{"compound": "GdMn2H6", "space_group": "#216", "method": "r2SCAN", "maximum on-site magnetic moment [μB]": 6.89, "magnetic polarization J [T]": 0.00, "lowest energy among non-FM spin configurations, referenced to FM [meV per magnetic atom]": -17}
{"compound": "Na2Ba4O3", "space_group": "#21", "method": "r2SCAN", "net magnetic moment μ [Bohr magnetons per atom]": 0.00}